Simulation summary

| crystal | space group | case | method | remark | emission width at 300 K (electron capture at charge 0) [eV] |
|---|---|---|---|---|---|
| ordered In0.125Al0.875N | Cm | cadmium-for-indium substitution, ordered phase of the alloy | HSE06 | a lower state may be missing; not checked against measurements | 0.47 |